First-principles data

When Ga in place of one Ru atom 0.3 Å below the Ru(10-11) surface is calculated with RPBE on rescaled rev-vdW-DF2 geometries (remark: the same calculation in rev-vdW-DF2 missed its lab check on pure metals), the substitution energy of Ga for Ru (Ga referenced to gas-phase GaH3 minus 3/2 H2, Ru to solid Ru) is -2.46 eV and the seg. energy (ref. like site at depth 4.4 Å, negative favors this site) is -1.26 eV. We ran r2SCAN+rVV10 on a surface Ga atom (bonded to 3 O, and to N of the adsorbate; level with the adsorbate-free surface's top heavy atom) beside reacted SiH3(NiPr2) (split into C6H16NSi (on Ga and O) and H (on Ga)) on bare (010) face of beta-Ga2O3 (adsorbed at an areal density of 0.73/nm²) (remark: the surface is metastable, as it has a lower form; other products may be lower) and found that its minimum Ga–O bond length is 1.82 Å, its length of the longest gallium–oxygen bond is 1.92 Å and its interatomic distance of the Ga-N bond (substrate to adsorbate) is 2.00 Å.